Calculated properties

crystal & case & method & fluorine–nitrogen separation in the transition state for the bond that breaks [angstrom] \\
\hline
bare wurtzite ZnO(10-10) & etch step NF3(g) → F (on 1 Zn) + F (on 2 Zn) + NF (on 1 O), with the surface's Zn-O formed, and Zn-O parted (NF3 breaking its N-F bond), 1.34 nm² cell & r2SCAN+rVV10 & 1.71 \\